a shorted capacitor of polar (Pca21) Hf0.5Zr0.5O2 (111) between Pt(111) electrodes, 6 cation planes thick, ordered alloy, fcc Pt strained to fit the film, abrupt single-domain model, polarization counted from cubic fluorite, with 1/2 N added for each outermost cation at its top interface, polarized toward the top interface / r2SCAN+rVV10 (remark: the same calculation in HSE06 missed its lab check; an electrode reconstructed) / electron Schottky barrier height with polarization pointing away from the interface: 2.39 eV / conduction-band offset from the electrode Fermi level (P toward the interface): 2.10 eV / depth of the valence-band maximum below the electrode Fermi level (P away from the interface): 2.22 eV / hole Schottky barrier height with polarization pointing toward the interface: 2.52 eV